Simulation summary

La3PSe2 (Immm) was studied in r2SCAN+rVV10, where its permittivity at 633 nm (ε1) equals 2.2 and its permittivity at 633 nm (ε2) equals 1.5.